Computed values

At the rev-vdW-DF2 level, the band of the Hf-Cl stretch of Cl bonded to Hf (one mode per cell) at the reacting site after the step La-O-H* + HfCl4 → La-O-HfCl3* + HCl (earlier: LaCp3 binds at O-H and loses Cp as CpH, then H2O replaces the grafted group's Cp with OH, releasing CpH (twice)) on SiO<sub>2</sub>(101) (α-cristobalite, 4.9 single silanols/nm²) (1.6 nm² cell) (remark: such values missed their lab check in r2SCAN+rVV10; the product may have lower forms; less sure, as it couples to atoms that were held) shows a harmonic wavenumber of 351 cm-1.